Task: estimate the PET-MAD-S 1.6 (machine-learned potential) result for NiAuPb2 (#164) (-2.4% biaxial strain in the (10-10) plane).
Answer: lowest optical phonon frequency at Γ (imaginary shown as negative) 74.29 cm⁻¹

Q: What does DFT (LDA) give for ScZn3AlO6 (#160)?
A: The hole eff. mass (directional harmonic avg.) is 1.081 m_e.

Task: estimate the DFT (LDA) result for YTeF (Cmcm) (remark: doubtful: it includes the strain energy of another functional's geometry).
Answer: ΔE_f -2.72 eV/atom

Task: estimate the GFN1-xTB (tight binding) result for Mo2WSe6 (#8) (at 1.5 GPa) (remark: doubtful: it relaxed to a cell whose proportions differ from the given one's by over 8%).
Answer: calculated band gap 1.08 eV

Q: What does SevenNet-l3i5 (machine-learned potential) give for PNbO4 (#63) (remark: doubtful: it relaxed to a cell whose proportions differ from the given one's by over 8%)?
A: The lowest optical phonon frequency at Γ (imaginary shown as negative) is -120.5 cm⁻¹.

Task: estimate the DFT-r2SCAN result for YHOSe (#11) (-1.5% biaxial strain in the (001) plane).
Answer: calculated direct band gap 3.151 eV

Task: estimate the DFT-HSE06 result for Ca2ZnO3 (#71).
Answer: cell volume per atom 12.5 Å³ per atom

Q: What does DFT-HSE06 give for In2Ga2PAs3 (#25)?
A: The cell volume per atom is 24.9 Å³ per atom.